Calculated properties

Crystal, System, Functional, Bond distance of the new Ga-N bond in the product state [Å], Bond distance of the new C-Ga bond in the product state [Å]
clean GaN(10-10) under −1.5% biaxial strain, "reaction Ga(CH3)3(g) → Ga(CH3)2* + CH3* (dissociative adsorption; Ga(CH3)2 goes to the N atom and CH3 to the Ga atom) at two bonded surface atoms (bare Ga and bare N), lateral cell area of 1.28 nm²", r2SCAN+rVV10, 1.91, 1.97